{"compound": "AlGeTe3", "space_group": "P-31m", "system": "sheet, 2 layers", "method": "rVV10", "E_vac − E_VBM [eV]": 5.39}
{"compound": "(001)-oriented Ge3 Sn1 surface", "space_group": "Cmcm", "system": "6.3 Å thick hydrogen-passivated film", "method": "vdW-DF3-opt1", "E_vac − E_VBM [eV]": 4.72}
{"compound": "(001)-oriented Nb1 O4 Rh1 surface", "space_group": "P2/c", "system": "10.2 Å slab", "method": "r²SCAN", "E_vac − E_VBM [eV]": 6.12}
{"compound": "(100)-oriented Cd1 S1 Se4 Zn4 surface", "space_group": "I-4m2", "system": "4.0 Å slab", "method": "HSE06", "E_vac − E_VBM [eV]": 6.19}
{"compound": "(001)-oriented beta-ZnMoO4 surface", "system": "7.3 Å slab", "method": "r²SCAN", "E_vac − E_VBM [eV]": 7.90}
{"compound": "Ga1 In2 Se2 Te1", "space_group": "Cm", "system": "ultrathin sheet, number of layers: 2", "method": "HSE06+D3", "remark": "doubtful", "E_vac − E_VBM [eV]": 5.52}
{"compound": "(100)-oriented Ge5 Si1 surface", "space_group": "P21", "system": "11.8 Å thick hydrogen-passivated film", "method": "BLYP", "E_vac − E_VBM [eV]": 4.70}
{"compound": "SnS2", "space_group": "R-3m", "system": "sheet, 2 layers", "method": "rVV10", "E_vac − E_VBM [eV]": 6.87, "measured": "SnS2 (P-3m1): ionisation energy = 6.44 eV (single crystal, 300 K, slight surface contamination, possible band bending, XPS)"}
{"compound": "(11-20)-oriented Ge1 Se3 Sn2 surface", "space_group": "P3m1", "system": "8.2 Å slab", "method": "HSE06", "E_vac − E_VBM [eV]": 4.96}
{"compound": "(010)-oriented Cs1 Mg1 Te2 Tl1 surface", "space_group": "C2/m", "system": "4.7 Å slab", "method": "HSE06", "E_vac − E_VBM [eV]": 4.32}
{"compound": "MgCdZn2Te4", "space_group": "R3m", "system": "(11-20) surface, 6.6 Å film", "method": "LDA", "E_vac − E_VBM [eV]": 5.46}
{"compound": "(11-20)-oriented Ba4 S1 Se3 surface", "space_group": "R-3m", "system": "4.6 Å slab", "method": "HSE06", "E_vac − E_VBM [eV]": 4.74}
{"compound": "BSe", "space_group": "Fmm2", "system": "sheet, 2 layers", "method": "HISS", "remark": "doubtful: the result may owe much to the strain of another method's geometry", "E_vac − E_VBM [eV]": 6.26}
{"compound": "(11-20)-oriented Cd2 Hg2 S1 Te3 surface", "space_group": "R3m", "system": "9.0 Å slab", "method": "HSE06", "E_vac − E_VBM [eV]": 5.71}
{"compound": "ferropseudobrookite (FeTi2O5)", "system": "(001)-oriented surface, 10.0 Å slab", "method": "HISS", "E_vac − E_VBM [eV]": 6.00}
{"compound": "(100)-oriented Hg1 S4 Se1 Zn4 surface", "space_group": "Imm2", "system": "7.8 Å slab", "method": "MS0", "E_vac − E_VBM [eV]": 5.79}
{"compound": "La2SnI2", "space_group": "P-3m1", "system": "sheet, 2 layers", "method": "HSE06+D3", "E_vac − E_VBM [eV]": 4.69}
{"compound": "(001)-oriented Si1 Sn1 surface", "space_group": "I213", "system": "7.1 Å thick hydrogen-passivated film", "method": "HSE06", "E_vac − E_VBM [eV]": 4.44}
{"compound": "FrLiMgTe2", "space_group": "I-4m2", "system": "(100) surface, 11.5 Å film", "method": "HSE06", "remark": "doubtful: the cells may differ in a second way, such as a distortion that only some of them made, so their differences needn't come from the stated change", "E_vac − E_VBM [eV]": 4.90}
{"compound": "(010)-oriented S4 V1 Zr1 surface", "space_group": "Pc", "system": "6.0 Å slab", "method": "r2SCAN+SOC", "E_vac − E_VBM [eV]": 6.29}
{"compound": "(001)-oriented Al1 Ga1 P2 surface", "space_group": "P21/m", "system": "6.4 Å slab", "method": "r²SCAN", "E_vac − E_VBM [eV]": 5.80}
{"compound": "InBiSe2", "space_group": "R3m", "system": "(11-20) surface, 4.2 Å film", "method": "HLE17", "E_vac − E_VBM [eV]": 5.84}
{"compound": "(010)-oriented Pb1 S1 Sn1 Te1 surface", "space_group": "Cm", "system": "4.3 Å slab", "method": "HSE06", "E_vac − E_VBM [eV]": 5.09}
{"compound": "Nb2 S10 Sn3", "space_group": "C2/m", "system": "ultrathin sheet, number of layers: 2", "method": "rVV10", "E_vac − E_VBM [eV]": 6.15}
{"compound": "GeSiC", "space_group": "I41md", "system": "(110) surface, 7.1 Å film", "method": "WC", "E_vac − E_VBM [eV]": 5.15}
{"compound": "(010)-oriented Cd1 Hg4 S6 Zn1 surface", "space_group": "Cm", "system": "6.1 Å slab", "method": "HSE06", "E_vac − E_VBM [eV]": 6.26}
{"compound": "(100)-oriented I5 K1 Na4 surface", "space_group": "Immm", "system": "4.6 Å slab", "method": "r²SCAN", "E_vac − E_VBM [eV]": 5.97}
{"compound": "(100)-oriented Cl1 K1 Mo1 O5 P1 surface", "space_group": "P4/nmm", "system": "9.7 Å slab", "method": "HISS", "E_vac − E_VBM [eV]": 7.44}
{"compound": "(110)-oriented H6 Pt1 Sr2 surface", "space_group": "Cmce", "system": "7.7 Å slab", "method": "r²SCAN", "E_vac − E_VBM [eV]": 4.05}
{"compound": "Y4Zr3O12", "space_group": "R-3", "system": "(10-11) surface, 9.6 Å film", "method": "GGA-PBEsol", "E_vac − E_VBM [eV]": 5.39}
{"compound": "(010)-oriented Cd1 Rb2 S4 Zn2 surface", "space_group": "C2/m", "system": "7.7 Å slab", "method": "r²SCAN", "E_vac − E_VBM [eV]": 4.98}
{"compound": "(001)-oriented Ga1 Li1 O6 Si2 surface", "space_group": "C2/c", "system": "9.9 Å slab", "method": "LDA", "E_vac − E_VBM [eV]": 6.62}